[B3LYP-D4/C-PCM with no outer waters] [Y(NO₃)(OH)(H₂O)₅]⁺(aq), distorted dodecahedral, singlet, ligand bound by 2 O; ligand, in any protonation state: nitrate: shortest bond length from Y to the ligand's O = 2.506 Å, longest bond length from Y to the ligand's O = 2.574 Å, bond length from Y to hydroxide = 2.139 Å, shortest bond length from Y to water = 2.414 Å, longest bond length from Y to water = 2.431 Å